Computed values

Task: estimate the DD-PBE0 result for vacant O site in amorphous In–Y oxide (In:Y = 5:1) (averaged over sites) (remark: a learned potential made the glass; not checked against measurements; only 6 of 12 sites gave a value; in r2SCAN it would probably ionise first at most sites; a larger cell would probably lower r2SCAN's barrier at most sites).
Answer: Ea,min (single vacancy hop, q = 0) 1.28 eV

Task: estimate the HSE result for an O vacancy occupied by a single H atom in amorphous In-Ga-Sn-O (In:Ga:Sn = 4:1:1) (averaged over sites) (remark: a learned potential made the glass; not checked against measurements; in r2SCAN it would probably ionise first at some sites).
Answer: lowest saddle-point energy relative to the metal-bound H state for a single hop to a hydroxyl, q = +1 1.05 eV and lowest barrier for a single H hop between metal atoms, charge state +1 1.84 eV